crystal	symmetry	case	functional	remark	result	experimental value
MnOsTi<sub>2</sub>	Fm-3m, cubic	-	SevenNet-0 (machine-learned potential)	without LO-TO splitting	highest optical phonon frequency at Γ 238 cm⁻¹	-
AgCoZn<sub>2</sub>	P4/mmm, tetragonal	-0.5% biaxial strain in the (001) plane	PW91	-	average electron speed at the Fermi level 4.593 10⁵ m/s	-
AlGa<sub>2</sub>InSb<sub>4</sub>	Cm, monoclinic	-	r2SCAN	-	density 5.215 g/cm^3; average nearest-neighbor distance ⟨d<sub>NN</sub>⟩ 2.683 angstrom; cell parameter a 16.42 angstrom; b lattice parameter 4.409 angstrom; unit cell dimension c 7.625 angstrom; conventional unit cell angle β 117.6 °	-
wurtzite GeSi	-	-	SCAN	-	mean atomic volume 21.3 A^3/atom	-
GeNa<sub>6</sub>Se	P-6m2, hexagonal	-	MACE-MPA-0 (machine-learned potential)	without LO-TO splitting	highest optical phonon frequency at Γ 189 cm⁻¹	-
PbSnO3	P4mm	on the lattice of PbTiO3	r2SCAN	-	conduction-band effective mass 0.33 mₑ	-
Mg<sub>2</sub>SSe	P-4m2, tetragonal	-	PBE	without LO-TO splitting	highest optical phonon frequency at Γ 320 cm⁻¹	-
MgO<sub>2</sub>Zn	R-3m, rhombohedral	-	r2SCAN	-	mean atomic volume 9.5 A^3/atom	-
Ga<sub>3</sub>PSb<sub>2</sub>	I-4m2, tetragonal	-	PBEsol	-	density 5.248 g/cm^3; average nearest-neighbor distance ⟨d<sub>NN</sub>⟩ 2.522 angstrom; cell parameter a 4.161 angstrom; unit cell dimension c 17.68 angstrom; avg. NN distance at the P site (4 neighbors) 2.438 angstrom	-
wurtzite aluminium antimonide	P6<sub>3</sub>mc, hexagonal	-	HSE06@PBE	-	calculated minimum vertical band gap 1.598 eV	AlSb (F-43m): smallest direct gap 2.22 eV (single crystal, 300 K, p-type, electroreflectance)
SnGeO4	P2/c	-2.4% biaxial strain in the (100) plane	PBEsol	-	lowest Γ-point phonon frequency excluding acoustic modes (imaginary reported as negative) 151.3 cm⁻¹; one-third of the trace of the high-frequency dielectric tensor 4.632; static refractive index n(0) averaged over directions 2.152	-
CaF<sub>6</sub>GaLi	P-31c, trigonal	-	PBE	-	formation energy -3.17 eV atom⁻¹	-
GaO<sub>3</sub>Sc	R32, rhombohedral	+1.2% biaxial strain in the (0001) plane	B3LYP+D3(BJ)	-	calculated minimum vertical band gap 5.497 eV	-
CdNi<sub>3</sub>O<sub>4</sub>	Pm-3m, cubic	-	PBEsol	-	mean atomic volume 10.2 A^3/atom	-
Cd<sub>6</sub>Hg<sub>2</sub>S<sub>3</sub>Se<sub>5</sub>	R3m, rhombohedral	-	PBE	doubtful	mean density of states in a window of roughly ±0.4 eV centred on E<sub>F</sub> 0.214 states/eV per atom	-
bcc elemental tin	Im-3m, cubic	-	optB88-vdW	doubtful	energy per atom referenced to the Pm-3m structure 28.84 meV per atom	-
In<sub>2</sub>MnNi<sub>4</sub>Sc	R-3m, rhombohedral	+1.5% biaxial strain in the (0001) plane	PBE	-	strain component in the direction normal to (0001) -0.887 %	-
ScYN2	P4/mmm	on the lattice of ScInN2	PBE	without LO-TO splitting	highest optical phonon frequency at Γ 542 cm⁻¹	-
K4SbTaO6	P3	-	r2SCAN	-	mean atomic volume 17.1 A^3/atom	-
Li<sub>2</sub>NbO<sub>6</sub>Os	R3, rhombohedral	-	SevenNet-0 (machine-learned potential)	-	bulk modulus B<sub>0</sub> 115 GPa	-
Ba3CaBr8	Pm-3m	-	HSE06@PBE	-	calculated minimum vertical band gap 4.928 eV	-
bismuth triselenide	Pnma, orthorhombic	-4.5% biaxial strain in the (010) plane	LDA	doubtful	harmonic mean of the directional hole effective masses 0.374 mₑ	unstrained Bi2Se3 (R-3m): hole mass 0.25 m_e (density-of-states, from transport)
CoFe<sub>2</sub>Ir<sub>3</sub>Pt<sub>2</sub>	Pmm2, orthorhombic	-3% biaxial strain in the (010) plane	CHGNet 0.3.0 (machine-learned potential)	-	strain energy E<sub>s</sub> 13.09 meV per atom; mean in-plane normal stress in the tension-positive convention -5.585 GPa	-
AuB<sub>8</sub>Fe	C2/m, monoclinic	-	PBEsol	doubtful	mean atomic volume 8.2 A^3/atom	-